formula, symmetry, system, theory, result
Co3NiSi8, C2/m, "+1% uniaxial strain along [010], other dimensions held", r²SCAN, ⟨d_NN⟩ 2.298 Å; minimum first-shell distance around Co 2.289 Å; longest center-to-vertex distance in the Co coordination polyhedron 2.318 Å
WReS2Se2, P-6m2, "+1.6% biaxial strain in the (11-20) plane, other dimensions held", PBE+D3(BJ), ⟨d_NN⟩ 2.474 Å; minimum first-shell distance around W 2.413 Å; longest center-to-vertex distance in the W coordination polyhedron 2.423 Å